Task: estimate the DFT-r2SCAN result for 4H-SiC (P63mc) with B on 2.78% of the C sites (1.3×10²¹ cm⁻³) (periodic array of neutral dopants, site beside 4 Si (quasi-cubic), at the undoped r2SCAN lattice, site symmetry 3m, no spin-orbit coupling) (remark: not checked against measurements; another form is close in energy, and other methods may prefer it; its carriers are neither clearly free nor bound).
Answer: net magnetisation per impurity atom 0.48 μ_B, magnetic moment of the boron atom 0.08 μ_B and magnetic moment on the neighbours of B 0.05 μ_B

Task: estimate the HSE06 on r2SCAN geometries result for InGaZnO4 (R3m) with Ta on 25% of the In sites (3.1×10²¹ cm⁻³) (crystal with Ga and Zn in separate layers, periodic array of neutral dopants, at the undoped r2SCAN lattice, no spin-orbit coupling) (remark: not checked against measurements).
Answer: net magnetisation per impurity atom 0.92 μ_B, magnetic moment of the tantalum atom 0.72 μ_B and magnetic moment on the neighbours of Ta -0.02 μ_B

Q: What does HSE06 on r2SCAN geometries give for In₂O₃ (space group Ia-3) with 6.25% of the In atoms replaced by W (1.9×10²¹ cm⁻³) (periodic supercell, dopant charge state q = 0, site next to 6 O, undoped r2SCAN cell parameters, site point group 2, SOC not included) (remark: not checked against measurements; another form is close in energy, and other methods may prefer it)?
A: The net magnetisation per impurity atom is 1.51 μ_B, the magnetic moment of the tungsten atom is 1.52 μ_B and the magnetic moment on the neighbours of W is -0.02 μ_B.

Task: estimate the LAK on r2SCAN geometries result for N-substituted Si₃Ge (P-4m2, 12.5% of the Ge sublattice, dopant concentration 1.5×10²¹ cm⁻³) (ordered alloy, periodic array of neutral dopants, at the undoped r2SCAN lattice, site symmetry m, no spin-orbit coupling) (remark: not checked against measurements; another form is close in energy, and other methods may prefer it).
Answer: net magnetisation per impurity atom 1 μ_B, magnetic moment of the nitrogen atom 0.06 μ_B and magnetic moment on the neighbours of N 0.26 μ_B

Task: estimate the HSE06 on r2SCAN+rVV10 geometries result for 2H-WSe2 (P63/mmc) with As on 6.25% of the Se sites (2.0×10²¹ cm⁻³) (bulk layered crystal, periodic array of neutral dopants, at the undoped r2SCAN+rVV10 lattice, no spin-orbit coupling) (remark: not checked against measurements).
Answer: net magnetisation per impurity atom 0.33 μ_B, magnetic moment of the arsenic atom 0.04 μ_B and magnetic moment on the neighbours of As 0.17 μ_B

Task: estimate the TASK on r2SCAN geometries result for Nb-substituted ZnO (P63mc, Zn-site dopant fraction 2.78%, dopant concentration 1.2×10²¹ cm⁻³) (periodic array of neutral dopants, at the undoped r2SCAN lattice, site symmetry m, no spin-orbit coupling) (remark: not checked against measurements; another form is close in energy, and other methods may prefer it).
Answer: net magnetisation per impurity atom 2.05 μ_B, magnetic moment of the niobium atom 1.56 μ_B and magnetic moment on the neighbours of Nb 0.00 μ_B

Task: estimate the LAK on r2SCAN geometries result for Bi-substituted SnO₂ (P42/mnm, Sn-site dopant fraction x = 4.17%, N_Bi = 1.1×10²¹ cm⁻³) (without spin-orbit coupling, periodic arrangement of neutral dopant atoms, undoped bulk r2SCAN cell dimensions) (remark: not checked against measurements; its carriers are neither clearly free nor bound).
Answer: net magnetisation per impurity atom 0.99 μ_B, magnetic moment of the bismuth atom 0.29 μ_B and magnetic moment on the neighbours of Bi 0.61 μ_B

Q: What does TASK on r2SCAN geometries give for Si-substituted GaN (P63mc, N-site dopant fraction 2.78%, dopant concentration 1.2×10²¹ cm⁻³) (without spin-orbit coupling, periodic arrangement of neutral dopant atoms, undoped bulk r2SCAN cell dimensions) (remark: not checked against measurements)?
A: The net magnetisation per impurity atom is 1 μ_B, the magnetic moment of the silicon atom is 0.20 μ_B and the magnetic moment on the neighbours of Si is 0.15 μ_B.

Q: What does LAK on r2SCAN+rVV10 geometries give for As-substituted 2H-MoTe₂ (P63/mmc, 2.08% of Te replaced, N_As = 5.4×10²⁰ cm⁻³) (bulk layered compound, periodic impurities in the neutral charge state, lattice vectors from r2SCAN+rVV10 before doping, SOC off) (remark: not checked against measurements)?
A: The net magnetisation per impurity atom is 0.45 μ_B, the magnetic moment of the arsenic atom is 0.04 μ_B and the magnetic moment on the neighbours of As is 0.17 μ_B.

Task: estimate the HSE06 on r2SCAN+rVV10 geometries result for V-substituted 2H-MoSe₂ (P63/mmc, 12.5% of the Mo sublattice, 2.0×10²¹ dopants/cm³) (bulk layered compound, periodic impurities in the neutral charge state, lattice vectors from r2SCAN+rVV10 before doping, SOC off) (remark: not checked against measurements; its carriers are neither clearly free nor bound).
Answer: net magnetisation per impurity atom 0.96 μ_B, magnetic moment of the vanadium atom 1.00 μ_B and magnetic moment on the neighbours of V -0.23 μ_B

Q: What does r2SCAN on r2SCAN+rVV10 geometries give for 2H-WS2 (P63/mmc) with V on 12.5% of the W sites (2.3×10²¹ cm⁻³) (bulk layered crystal, periodic array of neutral dopants, at the undoped r2SCAN+rVV10 lattice, no spin-orbit coupling) (remark: not checked against measurements)?
A: The net magnetisation per impurity atom is 0.10 μ_B, the magnetic moment of the vanadium atom is 0.08 μ_B and the magnetic moment on the neighbours of V is -0.01 μ_B.

Task: estimate the r2SCAN on r2SCAN+rVV10 geometries result for N-substituted 2H-WSe₂ (P63/mmc, 1.56% of Se replaced, N_N = 5.0×10²⁰ cm⁻³) (bulk layered compound, periodic impurities in the neutral charge state, lattice vectors from r2SCAN+rVV10 before doping, SOC off) (remark: not checked against measurements; its carriers are neither clearly free nor bound).
Answer: net magnetisation per impurity atom 0.74 μ_B, magnetic moment of the nitrogen atom 0.12 μ_B and magnetic moment on the neighbours of N 0.05 μ_B

Q: What does TASK on r2SCAN geometries give for InGaZnO₄ in the R3m structure with 11.1% Nb occupancy of the Ga positions (dopant density 1.4×10²¹ cm⁻³) (crystal with separate Ga and Zn layers, neutral dopants in a periodic supercell, undoped r2SCAN lattice parameters, Cs site symmetry, without SOC) (remark: not checked against measurements; another form is close in energy, and other methods may prefer it)?
A: The net magnetisation per impurity atom is 1.03 μ_B, the magnetic moment of the niobium atom is 0.83 μ_B and the magnetic moment on the neighbours of Nb is -0.02 μ_B.

Q: What does LAK on r2SCAN+rVV10 geometries give for N-substituted 2H-MoSe₂ (P63/mmc, 1.56% of Se replaced, N_N = 5.0×10²⁰ cm⁻³) (bulk layered compound, periodic impurities in the neutral charge state, lattice vectors from r2SCAN+rVV10 before doping, SOC off) (remark: not checked against measurements; its carriers are neither clearly free nor bound)?
A: The net magnetisation per impurity atom is 0.90 μ_B, the magnetic moment of the nitrogen atom is 0.15 μ_B and the magnetic moment on the neighbours of N is 0.03 μ_B.

Task: estimate the HSE06 on r2SCAN geometries result for nitrogen-doped diamond (Fd-3m, 0.781% of C sites substituted, 1.4×10²¹ cm⁻³) (neutral impurities periodically arranged on sites of 3m symmetry, undoped crystal's r2SCAN cell dimensions, no spin-orbit interaction) (remark: not checked against measurements).
Answer: net magnetisation per impurity atom 1 μ_B, magnetic moment of the nitrogen atom 0.17 μ_B and magnetic moment on the neighbours of N 0.41 μ_B

Q: What does DFT-r2SCAN give for InGaZnO₄ in the R3m structure with 11.1% Nb occupancy of the In positions (dopant density 1.4×10²¹ cm⁻³) (crystal with Ga and Zn in separate layers, periodic array of neutral dopants, at the undoped r2SCAN lattice, site symmetry m) (remark: not checked against measurements; another form is close in energy, and other methods may prefer it)?
A: The net magnetisation per impurity atom is 1 μ_B, the average relative lattice constant change expected on relaxing the supercell is 0.148 %, the Δc/c upon cell relaxation is 0.121 %, the relative linear expansion perpendicular to c expected on cell optimization is 0.161 %, the Δa/a per unit doping concentration is 1.08 Å^3 and the calculated shift in band-gap energy when only the dopants' lattice strain is included is -0.016 eV.

Q: What does LAK on r2SCAN geometries give for Mo-substituted beta-Ga₂O₃ (C2/m, Ga-site fraction 2.5%, dopant concentration 9.5×10²⁰ cm⁻³) (charge-neutral periodic doping, site bonded to 6 oxygen atoms, cell fixed to the undoped r2SCAN lattice, no spin-orbit interaction) (remark: not checked against measurements)?
A: The net magnetisation per impurity atom is 3 μ_B, the magnetic moment of the molybdenum atom is 2.54 μ_B and the magnetic moment on the neighbours of Mo is 0.13 μ_B.

Task: estimate the TASK on r2SCAN geometries result for monoclinic β-Ga₂O₃ (C2/m) with 8.33% of the Ga atoms replaced by Ti (3.2×10²¹ cm⁻³) (charge-neutral periodic doping, site bonded to 6 oxygen atoms, cell fixed to the undoped r2SCAN lattice, no spin-orbit interaction) (remark: not checked against measurements).
Answer: net magnetisation per impurity atom 1 μ_B, magnetic moment of the titanium atom 0.93 μ_B and magnetic moment on the neighbours of Ti -0.09 μ_B

Task: estimate the LAK on r2SCAN geometries result for InGaZnO₄ in the R3m structure with 25% Ce occupancy of the In positions (dopant density 3.1×10²¹ cm⁻³) (crystal with separate Ga and Zn layers, neutral dopants in a periodic supercell, undoped r2SCAN lattice parameters, without SOC) (remark: not checked against measurements; dopant states pin the Fermi level, so the carrier count is an estimate).
Answer: net magnetisation per impurity atom 0.82 μ_B, magnetic moment of the cerium atom 0.85 μ_B and magnetic moment on the neighbours of Ce -0.05 μ_B

Q: What does TASK on r2SCAN geometries give for InGaZnO₄ in the R3m structure with 25% Nb occupancy of the In positions (dopant density 3.1×10²¹ cm⁻³) (crystal with Ga and Zn in separate layers, periodic array of neutral dopants, at the undoped r2SCAN lattice, site symmetry 3m, no spin-orbit coupling) (remark: not checked against measurements; another form is close in energy, and other methods may prefer it; dopant states pin the Fermi level, so the carrier count is an estimate)?
A: The net magnetisation per impurity atom is 1.78 μ_B, the magnetic moment of the niobium atom is 1.39 μ_B and the magnetic moment on the neighbours of Nb is -0.14 μ_B.

Task: estimate the TASK on r2SCAN geometries result for nitrogen-doped diamond (Fd-3m, 1.56% of C sites substituted, 2.8×10²¹ cm⁻³) (neutral impurities periodically arranged on sites of 3m symmetry, undoped crystal's r2SCAN cell dimensions, no spin-orbit interaction) (remark: not checked against measurements).
Answer: net magnetisation per impurity atom 1 μ_B, magnetic moment of the nitrogen atom 0.18 μ_B and magnetic moment on the neighbours of N 0.43 μ_B

Task: estimate the LAK on r2SCAN geometries result for indium-doped 3C-SiC (F-43m) with [In_C] = 4.5×10²⁰ cm⁻³ (0.926% of that sublattice) (without spin-orbit coupling, periodic arrangement of neutral dopant atoms, undoped bulk r2SCAN cell dimensions) (remark: not checked against measurements).
Answer: net magnetisation per impurity atom 1 μ_B, magnetic moment of the indium atom 0.29 μ_B and magnetic moment on the neighbours of In 0.18 μ_B

Q: What does HSE06 on r2SCAN geometries give for Zn-substituted GaN (P63mc, Ga-site dopant fraction 6.25%, dopant concentration 2.7×10²¹ cm⁻³) (without spin-orbit coupling, periodic arrangement of neutral dopant atoms, undoped bulk r2SCAN cell dimensions) (remark: not checked against measurements; its carriers are neither clearly free nor bound)?
A: The net magnetisation per impurity atom is 0.85 μ_B, the magnetic moment of the zinc atom is 0.06 μ_B and the magnetic moment on the neighbours of Zn is 0.57 μ_B.

Q: What does TASK on r2SCAN geometries give for 4H-SiC (space group P6₃mc) with 1.56% of the C atoms replaced by Al (7.6×10²⁰ cm⁻³) (neutral dopant in a periodic supercell, hexagonal site with 4 Si neighbors, undoped r2SCAN lattice parameters, 3m site symmetry, without SOC) (remark: not checked against measurements; another form is close in energy, and other methods may prefer it)?
A: The net magnetisation per impurity atom is 1 μ_B, the magnetic moment of the aluminum atom is 0.15 μ_B and the magnetic moment on the neighbours of Al is 0.20 μ_B.

Task: estimate the TASK on r2SCAN geometries result for InGaZnO₄ in the R3m structure with 25% Ce occupancy of the Ga positions (dopant density 3.1×10²¹ cm⁻³) (crystal with separate Ga and Zn layers, neutral dopants in a periodic supercell, undoped r2SCAN lattice parameters, without SOC) (remark: not checked against measurements; dopant states pin the Fermi level, so the carrier count is an estimate).
Answer: net magnetisation per impurity atom 0.88 μ_B, magnetic moment of the cerium atom 0.65 μ_B and magnetic moment on the neighbours of Ce -0.07 μ_B

Task: estimate the DFT-r2SCAN result for Si (Fd-3m) with N on 3.12% of the Si sites (1.5×10²¹ cm⁻³) (periodic array of neutral dopants, at the undoped r2SCAN lattice, site symmetry 3m, no spin-orbit coupling) (remark: not checked against measurements; another form is close in energy, and other methods may prefer it).
Answer: net magnetisation per impurity atom 1 μ_B, magnetic moment of the nitrogen atom 0.06 μ_B and magnetic moment on the neighbours of N 0.23 μ_B

Q: What does HSE06 on r2SCAN geometries give for 4H-SiC (P63mc) with Ga on 1.56% of the C sites (7.6×10²⁰ cm⁻³) (periodic array of neutral dopants, site beside 4 Si (hexagonal), at the undoped r2SCAN lattice, site symmetry 3m, no spin-orbit coupling) (remark: not checked against measurements; another form is close in energy, and other methods may prefer it)?
A: The net magnetisation per impurity atom is 1 μ_B, the magnetic moment of the gallium atom is 0.23 μ_B and the magnetic moment on the neighbours of Ga is 0.18 μ_B.

Q: What does TASK on r2SCAN geometries give for monoclinic β-Ga₂O₃ (C2/m) with 8.33% of the Ga atoms replaced by Mo (3.2×10²¹ cm⁻³) (charge-neutral periodic doping, site bonded to 6 oxygen atoms, cell fixed to the undoped r2SCAN lattice, no spin-orbit interaction) (remark: not checked against measurements)?
A: The net magnetisation per impurity atom is 3 μ_B, the magnetic moment of the molybdenum atom is 2.64 μ_B and the magnetic moment on the neighbours of Mo is -0.02 μ_B.

Task: estimate the DFT-r2SCAN result for Mo-substituted ZnO (P63mc, Zn-site dopant fraction 2.78%, dopant concentration 1.2×10²¹ cm⁻³) (neutral impurities periodically arranged on sites of 3m symmetry, undoped crystal's r2SCAN cell dimensions, no spin-orbit interaction) (remark: not checked against measurements).
Answer: net magnetisation per impurity atom 2.05 μ_B, magnetic moment of the molybdenum atom 1.65 μ_B and magnetic moment on the neighbours of Mo 0.16 μ_B

Task: estimate the TASK on r2SCAN geometries result for ZnO (P63mc) with Ti on 2.78% of the Zn sites (1.2×10²¹ cm⁻³) (periodic array of neutral dopants, at the undoped r2SCAN lattice, no spin-orbit coupling) (remark: not checked against measurements; dopant states pin the Fermi level, so the carrier count is an estimate).
Answer: net magnetisation per impurity atom 0.34 μ_B, magnetic moment of the titanium atom 0.30 μ_B and magnetic moment on the neighbours of Ti -0.04 μ_B

Task: estimate the LAK on r2SCAN geometries result for Ga-doped 4H-SiC (P6₃mc, 1.0×10²¹ cm⁻³, 2.08% of C sites substituted) (neutral dopant in a periodic supercell, hexagonal site with 4 Si neighbors, undoped r2SCAN lattice parameters, 3m site symmetry, without SOC) (remark: not checked against measurements; another form is close in energy, and other methods may prefer it).
Answer: net magnetisation per impurity atom 1 μ_B, magnetic moment of the gallium atom 0.25 μ_B and magnetic moment on the neighbours of Ga 0.17 μ_B

Q: What does DFT-r2SCAN give for Bi-doped 4H-SiC (P6₃mc, 3.0×10²¹ cm⁻³, 6.25% of C sites substituted) (neutral dopant in a periodic supercell, hexagonal site with 4 Si neighbors, undoped r2SCAN lattice parameters, 3m site symmetry, without SOC) (remark: not checked against measurements; another form is close in energy, and other methods may prefer it)?
A: The net magnetisation per impurity atom is 0.51 μ_B, the magnetic moment of the bismuth atom is 0.11 μ_B and the magnetic moment on the neighbours of Bi is 0.07 μ_B.